DFT results

## triclinic C6H9Br2IN2 [P-1, triclinic]
r²SCAN+rVV10 results
elastic constant (C11): 19.4 GPa
elastic constant (C12): 8.4 GPa
elastic constant (C13): 7.4 GPa
elastic constant (C22): 23.1 GPa
elastic constant (C23): 8.2 GPa
elastic constant (C33): 23.5 GPa